Computed values

Calculations on the aqueous half-reaction [Cu(NH3)3(H2O)3]³⁺ + e⁻ ⇌ [Cu(NH3)3(H2O)2]²⁺ + H2O with ωB97M-V/C-PCM//B3LYP-D4 with no outer waters and a literature proton hydration energy (remark: the same calculation in ωB97M-V/SMD missed its lab check) yield an E° vs SHE of 3.31 V.
Calculations on Ti substituting for Mo at the coincidence interface of tetragonal MoSi2(110) with Ta-terminated WC-type TaN(0001) (one solute atom per 0.71 nm², matched at 4:9 surface cells, rotated by 0.1°, TaN strained by 2.8% and 2.5%) with r2SCAN meta-GGA (remark: not checked against measurements; an idealized interface, with no sites tried inside the TaN; the host has moments that may be an artifact; the conductor would break within itself first) yield a free-surface segregation energy from a substitutional site in bulk MoSi2 (negative if bound), solute on the MoSi2 fracture surface of -0.92 eV.
With PBEsol on r²SCAN geometries, we obtain for Nb diffusing by the vacancy mechanism in orthorhombic RhSi [#62] (Rh sublattice, paired with V_Rh, lattice parameters b < a < c) (remark: the same calculation in r2SCAN missed its lab check; may not be converged with the cell's size; an upper bound) an activation energy of diffusion at a fixed vacancy concentration of 2.43 eV.
Calculations on F diffusion along the (10-11)[1-210] symmetric tilt grain boundary in hcp Ru with DFT (PBEsol) (remark: the same calculation in r2SCAN missed its lab check) yield a [1-210] diffusion activation energy, migration plus any defect formation of 1.23 eV, a [10-1-2] diffusion activation energy, migration plus any defect formation of 2.50 eV, a change in diffusion activation energy from bulk to boundary (direction of lowest activation energy) of -0.70 eV and a difference between grain-boundary and bulk activation energies plus segregation energy (lowest-barrier direction) of -1.42 eV.
With r²SCAN on HSE06 geometries, we obtain for H at an interstitial site neighboring a N dopant on an O site in bixbyite Y2O3 (charge -1, spin 1/2, about C1 symmetry, nucleus: N with 1 H at 1.03 Å and 4 Y at 2.32 to 2.43 Å, part of the defect, 2.43 Å from the atom with the most spin) (remark: this charge is never the stable one; in a test radical the isotropic part was over 25% off the all-electron value) a ¹⁴N isotropic hyperfine coupling constant of 3.41 MHz and a nitrogen-14 anisotropic hyperfine parameter (A∥ − a)/2 of 0.25 MHz.
With r²SCAN molecular dynamics, we obtain for the recoil ejection of Ga from the surface of GaN(0001) at an Cl coverage of 3/4 relative to the outermost Ga atoms (kick along the outward normal to the Ga atom, which has 3 Ga-N and 2 Ga-Cl bonds to the surface and lies 2.12 Å below the highest atom, 1.05 nm² cell at 0 K, one trajectory after a recoil of 7.093 eV, the departing fragment being the kicked atoms with any ligands that hung on them, less any that have broken away) (remark: may be off, as the trajectory didn't conserve energy well) a rise of the departing fragment at 13.47 fs of 0.58 Å, a rise of the departing fragment at 25.66 fs of 1.02 Å, a rise of the departing fragment at 48.11 fs of 1.54 Å, a rise of the departing fragment at 81.8 fs of 2.02 Å, a rise of the departing fragment at 123.9 fs of 2.50 Å and a rise of the departing fragment at 180.04 fs of 3.01 Å.
Calculations on a C atom (in CH3O; bonded to 3 H and O) of the adsorbed product of the step MeOH → OMe* + H* (MeOH dissociates at a bond to H) on ZnO(10-10) (wurtzite, clean surface) (0.75 nm⁻² coverage) with r²SCAN ΔSCF on r²SCAN+rVV10 geometries (remark: not checked against measurements; the product may have lower forms) yield a C 1s CLS (reference: C bonded to 3 H and O in gas-phase MeOH) of -1.64 eV, an initial-state part of the C 1s shift (relative to C bonded to 3 H and O in gaseous MeOH) of -0.02 eV and a final-state (screening) part of the C 1s shift (relative to C bonded to 3 H and O in gaseous MeOH) of -1.62 eV.
Calculations on CH2CHCH2* → CH2CHCH* + H* on the Ni-terminated δ-Ni2Si(100) surface (b < a < c setting) with 11.5 Si/nm² preadsorbed (A = 1.05 nm²) with optB88-vdW//rev-vdW-DF2 (remark: not checked against measurements; the surface itself rearranges; the layer rearranges into a higher form than its reference, and a lower one may exist) yield a surface reaction energy ΔE, each adsorbate in its own cell of 0.21 eV.
Calculations on a W atom (bonded to 1 O at 1.99 Å and 10 W at 2.64 to 3.28 Å; 2.3 Å from the defect's centre; in the electrode's outer plane) at an O vacancy (1.8 Å into the monoclinic HfO2(010) from the electrode's outer plane) in a stack of monoclinic HfO2(010) between W(110) electrodes with 5.6 more O per nm² with LAK ΔSCF on r²SCAN geometries (remark: atoms' shifts narrowly missed their lab check; one small model of the interface) yield a W 4f7/2 BE (vs. EF, calibrated to one measured line) of 31.39 eV and a ΔBE of W 4f (reference: mean line inside the electrode, defect absent) of 0.23 eV.
Calculations on a Cl atom (bonded to Cl) of intact adsorbed Cl2 on β-Si3N4 (0001) surface without adsorbates (0.67 nm⁻² coverage) with r²SCAN ΔSCF on r²SCAN+rVV10 geometries (remark: its lab check passed, but had no case like this; the surface is metastable, as it has a lower form; at best metastable, as a reacted form is lower; less sure, as electrons probably drifted into a level that the hole pulls down) yield an EB(Cl 2p3/2) (adsorbate-free surface E_vac = 0, calibrated to one experimental line) of 204.39 eV.
With HSE06 (partly with r²SCAN force constants) + T-matrix and Boltzmann transport, we obtain for a Cd dopant on an In site in c-In2O3 (In site with C2 symmetry, charge state -1, free-carrier scattering neglected, defect concentration 1 × 10²⁰ cm⁻³) (remark: the same calculation in r2SCAN missed its lab check on dopants that give free carriers) an average inverse relaxation time for phonon-defect scattering at 0.5 THz (mass term only) of 6.4e-06 ns⁻¹, an average inverse relaxation time for phonon-defect scattering at 1 THz (mass term only) of 0.00010 ns⁻¹, an average inverse relaxation time for phonon-defect scattering at 1.5 THz (mass term only) of 0.00057 ns⁻¹, an average inverse relaxation time for phonon-defect scattering at 2 THz (mass term only) of 0.0020 ns⁻¹, an average inverse relaxation time for phonon-defect scattering at 3 THz (mass term only) of 0.016 ns⁻¹ and an average inverse relaxation time for phonon-defect scattering at 4 THz (mass term only) of 0.057 ns⁻¹.
With DD-RSH-CAM, we obtain for a Cr dopant on an In site in cubic InAl3P4 [#215] (atomically ordered alloy) (remark: this method missed its lab check) a highest stable charge state of 1 e and a lowest value of q among the stable charge states of -1 e.
Calculations on solid Cu(thd)2 (molecular solid, space group: P21/c, formula units per primitive cell: 2) with PBE0-D4//rev-vdW-DF2 (remark: the same calculation in rev-vdW-DF2 missed its lab check on differences between like compounds; melting and decomposition are ignored; this method overstates metal-organics' vapor pressures, on average over tenfold; a very soft mode may overstate the entropy and pressure) yield a log10 of the vapor pressure in Pa at 25 °C of -2.7, a log10 of the vapor pressure in Pa at 125 °C of 2.7 and a log10 of the vapor pressure in Pa at 225 °C of 5.9.
With r²SCAN ΔSCF, we obtain for an O atom (neighbours Ga at 2.04 Å (which has 5 O), In at 2.14 Å (5 O), In at 2.26 Å (6 O), In at 2.26 Å (5 O); 2.24 Å from the defect) at an O vacancy (charge +2; the missing O was bonded to 3 In and 1 Ga; nearest metals In at 2.3 Å, In at 2.3 Å, Ga at 2.5 Å, In at 2.9 Å and Ga at 3.6 Å) in amorphous In-Ga-O with In:Ga = 1:2 (remark: not checked against measurements; a learned potential made the glass; includes a lasting rearrangement of the glass; without the cell's charged background, about 0.2 eV higher per unit of positive charge) an O 1s binding energy relative to the average for oxygen in the defect-free film of 0.57 eV.
With BEEF-vdW on rescaled rev-vdW-DF2 geometries, we obtain for subsurface O_i in Pt(111) (14.8 O/nm² adlayer (7 per cell), weakest-bound atom placed in its most stable position at most 2.15 Å beneath the surface, all others adsorbed) (remark: the same calculation in rev-vdW-DF2 missed its lab check on pure metals; a host atom moved far off its site; metastable, as a structure with a displaced host atom lies lower; reference state: metastable, as a structure with a displaced host atom lies over 1 eV lower) an energy relative to the O adatom of -0.98 eV.
Calculations on the reaction NH3* → NH2* + H* on Mo(321) precovered with 10.8 F per nm² (1.11 nm² cell) with harmonic transition-state theory on RPBE//rev-vdW-DF2 (remark: any barrier to entering the layer is left out) yield a log₁₀ of the reaction probability per gas-surface collision at 300 °C, without blocking by the layer of -11.8.